Calculated properties

Task: estimate the r2SCAN result for scandium molybdenum silicide (Sc2Mo3Si4) (Pnma, #62).
Answer: bulk modulus B 178 GPa

Q: What does r2SCAN give for CoRuSn4 (I422)?
A: The bulk modulus B is 113 GPa.

Task: estimate the r2SCAN result for CaScAgIn intermetallic (F-43m, #216).
Answer: bulk modulus B 58 GPa

Q: What does r2SCAN give for HfPtGa intermetallic (P-62m, #189)?
A: The bulk modulus B is 178 GPa.